Computed values

Compound  Symmetry  Case  Functional  Remark  Result
B20 PtAl  -  Fe incorporated on the Pt sublattice, substitution level 1/16  HSEsol  -  DOS near E_F (about ±0.4 eV) 0.164 states/eV per atom; spin polarization around the Fermi energy -31.87 %; total spin magnetic moment of the cell 2.473 Bohr magnetons; largest single-site spin moment (m_max) 2.801 Bohr magnetons
Sr2Pt3Ga4Sn  P-4m2  -  GGA-PBEsol  -  DOS near E_F (about ±0.4 eV) 0.459 states/eV per atom
scandium gold germanide Sc4Au3Ge  R-3m  neutral Sc vacancy (14-fold site), cell size N_atoms = 32  HSE  -  DOS near E_F (about ±0.4 eV) 0.445 states/eV per atom
Ca2Au3Bi intermetallic  P6/mmm  Mg incorporated on the Ca sublattice (next to 8 Au, 4 Bi and 2 Ca), with 8.33% magnesium  GGA-PBEsol  doubtful  DOS near E_F (about ±0.4 eV) 0.341 states/eV per atom
Hf3Zr2Nb2N7  R3m  Sn substituting for Hf (site 2 of 3), 11.1% Sn  r²SCAN  doubtful: the cells may differ in a second way, such as a distortion that only some of them made, so their differences needn't come from the stated change  DOS near E_F (about ±0.4 eV) 0.314 states/eV per atom
V3Cu2 intermetallic  I4/mmm  Pd incorporated on the Cu sublattice, substitution level 1/10  HISS  -  DOS near E_F (about ±0.4 eV) 0.491 states/eV per atom
Ca2FeO3Br  P4/nmm  -  BEEF-vdW  not the ground state  DOS near E_F (about ±0.4 eV) 0.372 states/eV per atom; largest single-site spin moment (m_max) 3.520 Bohr magnetons
calcium ruthenium platinum silicide CaRuPtSi2  I-4m2  -  GGA-PBEsol  -  DOS near E_F (about ±0.4 eV) 0.350 states/eV per atom
Cu12InGaSn2 intermetallic  P-6m2  -  LDA  -  DOS near E_F (about ±0.4 eV) 0.291 states/eV per atom
TiTa2Nb5 intermetallic  I4/mmm  -  TASK  -  DOS near E_F (about ±0.4 eV) 1.391 states/eV per atom
Ta5W2CN6  P3m1  Nb incorporated on the Ta sublattice (site 3 of 5), with 6.67% niobium  HSE  -  DOS near E_F (about ±0.4 eV) 0.240 states/eV per atom
delta-Al3Ni2  P-3m1  -  rev-vdW-DF2  -  DOS near E_F (about ±0.4 eV) 0.285 states/eV per atom
FeCo4Ni4  I4/mmm  -  WC  -  DOS near E_F (about ±0.4 eV) 1.097 states/eV per atom; spin polarization around the Fermi energy -62.38 %; largest single-site spin moment (m_max) 2.716 Bohr magnetons
CoNi7  Fm-3m  neutral Ni vacancy (next to 2 Co and 10 Ni), 32-atom cell  r²SCAN  -  DOS near E_F (about ±0.4 eV) 1.093 states/eV per atom; spin polarization around the Fermi energy -74.19 %; total spin magnetic moment of the cell 26.96 Bohr magnetons; largest single-site spin moment (m_max) 2.029 Bohr magnetons
ScCuGa2  P4/mmm  -  HSE  -  DOS near E_F (about ±0.4 eV) 0.414 states/eV per atom
ScRu2Ge2  I4/mmm  Ga substituting for Ge, 25% Ga  GGA-PBEsol  -  DOS near E_F (about ±0.4 eV) 0.657 states/eV per atom